Formula  Symmetry  Method  Remark  Optical reflectance for 589 nm light [%]  Extinction coefficient k at 589 nm
orthorhombic potassium palladium telluride (K₂PdTe₂)  Cmc2₁, no. 36  revPBE0  doubtful  21.09  0.000